DFT results

At the LDA level, Fe3Pd3Mn2 (Pmmm) (remark: not the ground state) shows an average DOS within approximately ±0.2 eV of the Fermi level of 1.229 states/eV per atom, a spin polarization ratio near the Fermi energy of -41.16 % and a largest single-site spin moment (m_max) of 3.180 μ_B.
At the vdW-DF2 level, monoclinic Mo3 Se4 Te2 (Cm, monoclinic) (at a pressure of 4.5 GPa) shows an average DOS within approximately ±0.2 eV of the Fermi level of 0.596 states/eV per atom.
At the PBEsol level, Sr2PdAg (P4/mmm) shows an average DOS within approximately ±0.2 eV of the Fermi level of 0.495 states/eV per atom, an average Fermi velocity of 5.729 10⁵ m/s and a relative total energy (P21/m phase taken as zero) of 58.78 meV per atom.
According to BEEF-vdW, orthorhombic B4 Ta1 W3 (Amm2, orthorhombic) ((100)-plane biaxial strain: +2%) has an average DOS within approximately ±0.2 eV of the Fermi level of 0.342 states/eV per atom.
According to GFN1-xTB (tight binding), Ti2Se5S (Pm) has an average DOS within approximately ±0.2 eV of the Fermi level of 0.366 states/eV per atom.
At the PBEsol level, orthorhombic Al5 Fe1 V2 (Cmmm, orthorhombic) shows an average DOS within approximately ±0.2 eV of the Fermi level of 0.650 states/eV per atom, a spin polarization ratio near the Fermi energy of -9.22 % and a largest single-site spin moment (m_max) of 2.479 μ_B.
At the WC level, orthorhombic Al6 Cu1 Ir2 Ni1 (Amm2, orthorhombic) (at a pressure of 2.5 GPa) shows an average DOS within approximately ±0.2 eV of the Fermi level of 0.333 states/eV per atom.
According to r²SCAN+SOC, Ru3Ga2B2 (Cmmm) has an average DOS within approximately ±0.2 eV of the Fermi level of 0.407 states/eV per atom.
At the vdW-DF3-opt2 level, Au3Ag4In2 (C2/m) shows an average DOS within approximately ±0.2 eV of the Fermi level of 0.303 states/eV per atom.
At the r²SCAN+D3(BJ) level, rhombohedral Cl2 F6 Fe1 (R-3, rhombohedral) (at a pressure of 1.5 GPa) shows an average DOS within approximately ±0.2 eV of the Fermi level of 0.584 states/eV per atom, a spin polarization ratio near the Fermi energy of 99.99 % and a largest single-site spin moment (m_max) of 2.476 μ_B.
According to rev-vdW-DF2, trigonal Se2 Te2 W1 Zr1 (P-3m1, trigonal) has an average DOS within approximately ±0.2 eV of the Fermi level of 0.511 states/eV per atom, a Voigt–Reuss–Hill shear modulus of 24.37 GPa, an E_VRH of 60.19 GPa, a C11 of 89.68 GPa, a C12 of 25.33 GPa and a C13 of 20.17 GPa.
According to LDA, hexagonal Co6 Nb1 V1 (P-6m2, hexagonal) has an average DOS within approximately ±0.2 eV of the Fermi level of 0.937 states/eV per atom.
At the AM05 level, tetragonal Ni4 W1 (I4/m, tetragonal) ((110)-plane biaxial strain: -3%) shows an average DOS within approximately ±0.2 eV of the Fermi level of 0.856 states/eV per atom.
According to LDA, Nb2V3Fe (R-3m) (+0.8% biaxial strain in the (0001) plane) has an average DOS within approximately ±0.2 eV of the Fermi level of 0.942 states/eV per atom.
At the PBEsol level, monoclinic Ba3 P4 Pd2 (C2/m, monoclinic) (remark: doubtful) shows an average DOS within approximately ±0.2 eV of the Fermi level of 0.267 states/eV per atom.
At the r2SCAN level, Ti2MnIr2PdIn2 (P-4m2) (on the lattice of Ti2MnIr2PdAl2) shows an average DOS within approximately ±0.2 eV of the Fermi level of 0.299 states/eV per atom.
According to LDA, rhombohedral N5 Si1 Zr4 (R-3m, rhombohedral) (at a pressure of 4 GPa) has an average DOS within approximately ±0.2 eV of the Fermi level of 0.341 states/eV per atom.
According to HSE06, tetragonal Fe1 Sn4 (P4/mcc, tetragonal) ((001)-plane biaxial strain: +1%) has an average DOS within approximately ±0.2 eV of the Fermi level of 0.139 states/eV per atom.
According to optB86b-vdW, tetragonal Co1 Mn4 Ni4 Pt1 (P4/m, tetragonal) ((001)-plane biaxial strain: +2%) (remark: not the ground state) has an average DOS within approximately ±0.2 eV of the Fermi level of 1.016 states/eV per atom, a spin polarization ratio near the Fermi energy of 22.61 % and a largest single-site spin moment (m_max) of 3.072 μ_B.
According to r²SCAN+SOC, Ta2Si (I4/mcm) (+1.6% uniaxial strain along [100], other dimensions held) has an average DOS within approximately ±0.2 eV of the Fermi level of 0.404 states/eV per atom.
At the r2SCAN level, trigonal Ir1 O6 Ru2 (P-3m1, trigonal) ((0001)-plane biaxial strain: +1.6%) shows an average DOS within approximately ±0.2 eV of the Fermi level of 0.320 states/eV per atom and a mean biaxial stress (tension positive) of 8.177 GPa.
At the PBEsol level, rhombohedral I1 P1 Pb1 Zr1 (R3m, rhombohedral) shows an average DOS within approximately ±0.2 eV of the Fermi level of 0.612 states/eV per atom and an average Fermi velocity of 2.286 10⁵ m/s.
At the PBEsol level, orthorhombic Al2 Cd1 Co4 Mn1 (Pmmm, orthorhombic) (keeping the MnCo4Al2In lattice) shows an average DOS within approximately ±0.2 eV of the Fermi level of 0.648 states/eV per atom, a spin polarization ratio near the Fermi energy of 24.18 % and a largest single-site spin moment (m_max) of 2.635 μ_B.
According to r2SCAN, tetragonal Co3 Ge2 (P4/mmm, tetragonal) (remark: doubtful) has an average DOS within approximately ±0.2 eV of the Fermi level of 0.548 states/eV per atom and a spin polarization ratio near the Fermi energy of -38.98 %.